Calculated properties

[r2SCAN] LuTaO4 [P21/c], neutral Lu vacancy, 48-atom cell, from the pure elements: formation energy = 14.80 eV